Calculated properties

Formula  Space group  Theory  % change in a per 1% change in cell volume  per cent change in c-axis length for a unit-cell volume change of 1 per cent
ilmenite-type ZnGeO3  R-3  r²SCAN  0.26  0.49